First-principles data

Calculations on FePd$_{4}$Ni$_{4}$ intermetallic (I4/mmm) (+1.5% equibiaxial strain in (110)) with r2SCAN meta-GGA yield an electronic density of states near the Fermi level (within about 0.2 eV) of 0.800 states/eV per atom, a spin polarization near the Fermi level of -67.44 %, a maximum spin magnetic moment on a single atom of 3.396 μB, a strain energy per atom of 3.496 meV per atom and an average of the two in-plane principal stresses (tension taken as positive) of 2.768 GPa.

Calculations on magnesium vanadium fluoride (MgVF$_{6}$) (Fm$\bar{3}$m) with r2SCAN meta-GGA (remark: doubtful: the run may have ended in a false, metastable or unconverged electronic or spin state) yield an electronic density of states near the Fermi level (within about 0.2 eV) of 0.900 states/eV per atom and a spin polarization near the Fermi level of 100 %.

Calculations on Fe5AlSi4 (P4/mmm) with DFT (PBEsol) yield an electronic density of states near the Fermi level (within about 0.2 eV) of 0.348 states/eV per atom.

With r2SCAN meta-GGA, we obtain for Ba$_{6}$MgLi intermetallic (I4/mmm) an electronic density of states near the Fermi level (within about 0.2 eV) of 1.350 states/eV per atom, a G$_{VRH}$ of 6.71 GPa, a Hill Young's modulus E$_{H}$ of 16.37 GPa, a C$_{11}$ of 17.17 GPa, a C$_{12}$ of 5.23 GPa and a C$_{13}$ of 6.64 GPa.